Simulation summary

β-Si3N4(0001) with 6.0 NH2 and 6.0 NH per nm², band of the C-H stretch of CH3 bonded to N (mixed with the antisymmetric C-H stretch of CH3 bonded to N; the 2nd highest in wavenumber of 3 such; 3 modes per cell) at the reacting site after the step N-H* + Hf(NMe2)4 → N-Hf(NMe2)3* + HNMe2, 1.5 nm² cell by rev-vdW-DF2 (remark: not checked against measurements; the product may have lower forms) → infrared intensity per cell for polarization perpendicular to the surface 210 km/mol
HfO2(-111) (monoclinic, hydroxylated, terminal OH 2.3/nm², bridging OH 2.3/nm²), band of the bend of OH bonded to two Hf (the 3rd highest in wavenumber of 4 such; one mode per cell) at the reacting site after the step O-H* + WF6 → O-WF5* + HF, cell area 1.3 nm² by PBEsol (remark: not checked against measurements; the product may have lower forms; less sure, as it couples to atoms that were held; rough, from few k-points) → absolute IR intensity A per cell (E ∥ surface, both directions summed) 250 km/mol
OH-terminated monoclinic ZrO2(-111) (4.5 bridging OH nm⁻²), band of the bend of OH bonded to two Zr (the higher in wavenumber of 2 such; 4 modes per cell) at the reacting site before the step O-H* + MoO2Cl2 → O-MoO2Cl* + HCl, cell area 1.3 nm² by PBEsol (remark: not checked against measurements) → infrared intensity per cell for polarization perpendicular to the surface 36 km/mol
H/Si(111) at 1 ML coverage (one H atop each surface Si), band of the N-C stretch of CH3 bonded to N (mixed with the C-C stretch of CH3 bonded to C; 3 modes per cell) at the reacting site after the step Si-H* + Hf(NEtMe)4 → Si-Hf(NEtMe)3* + HNEtMe, cell area 1.2 nm² by PBEsol (remark: not checked against measurements; the product may have lower forms; rough, from few k-points) → absolute IR intensity A per cell (E ∥ surface, both directions summed) 190 km/mol
amorphous SiO2 surface with 4.1 OH groups per nm², band of the O-H stretch of OH bonded to Si (2 modes per cell) at the reacting site before the step O-H* + Hf(NEtMe)4 → O-Hf(NEtMe)3* + HNEtMe, cell area 1.5 nm² by PBEsol (remark: not checked against measurements; one small patch, and a learned potential made the glass; rough, from few k-points) → absolute IR intensity A per cell (E ∥ surface, both directions summed) 160 km/mol
diamond(111) with 1 ML of H (one on each surface C atom), band of the antisymmetric Si-C stretch of CH3 bonded to Si (mixed with the rock of CH3 bonded to Si; 2 modes per cell) at the reacting site after the step C-H* + SiMe3(NMe2) → C-SiMe3* + HNMe2, cell area 0.9 nm² by rev-vdW-DF2 (remark: not checked against measurements; the product may have lower forms) → infrared intensity per cell for polarization perpendicular to the surface 0.0 km/mol
OH/H-terminated Ge(100)-(2×1) (one of each per dimer, all OH on the same side of the dimer row), band of the antisymmetric Hf-N stretch of N bonded to two C and Hf (mixed with the rock of CH3 bonded to N; skeletal bend at N bonded to two C and Hf; one mode per cell) at the reacting site after the step O-H* + Hf(NEtMe)4 → O-Hf(NEtMe)3* + HNEtMe, cell area 1.3 nm² by PBEsol (remark: not checked against measurements; the product may have lower forms) → infrared intensity per cell for polarization perpendicular to the surface 0.5 km/mol
clean Si0.25Ge0.75(001)-2×1, band of the antisymmetric Si-H stretch of SiH3 bonded to Si (one mode per cell) at the reacting site after the step Si2H6(g) → Si2H5* + H* (at the two atoms of one dimer (bare Si and bare Si)), 2.5 nm² cell by rev-vdW-DF2 (remark: not checked against measurements; the product may have lower forms) → infrared intensity per cell for polarization perpendicular to the surface 33 km/mol
hydroxylated alpha-Al2O3 (0001) carrying 15.3 × 10¹⁴ bridging OH/cm², band of the symmetric Mo-F stretch of F bonded to Mo (mixed with the Al-O stretch of OH bonded to two Al; bend of OH bonded to two Al; one mode per cell) at the reacting site after the step O-H* + MoF6 → O-MoF5* + HF, cell area 1.4 nm² by PBEsol (remark: not checked against measurements; the product may have lower forms) → infrared intensity per cell for polarization perpendicular to the surface 31 km/mol
clean Si0.75Ge0.25(001)-2×1, band of the bend of SiH bonded to two Cl and Si (the higher in wavenumber of 2 such; one mode per cell) at the reacting site after the step SiH2Cl2(g) → SiHCl2* + H* (at the two atoms of one dimer (bare Si and bare Si)), cell area 2.4 nm² by rev-vdW-DF2 (remark: not checked against measurements; the product may have lower forms) → infrared intensity per cell for polarization perpendicular to the surface 0.1 km/mol
pristine Co(0001), band of the twist of CH2 bonded to C and S (mixed with the rock of CH3 bonded to C; the lower in wavenumber of 2 such; one mode per cell) at the reacting site after the step EtSH → SEt* + H* (EtSH dissociates at a bond to H), cell area 0.8 nm² by rev-vdW-DF2 (remark: not checked against measurements; the product may have lower forms) → infrared intensity per cell for polarization perpendicular to the surface 0.1 km/mol